Calculated properties

Within rSCAN, GaInS2 (space group Pmn21, orthorhombic) (remark: doubtful: it includes the strain energy of another functional's geometry) is found to have an enthalpy of mixing ΔH_mix from the Pnnm end members InS and GaS of 14.02 meV/atom.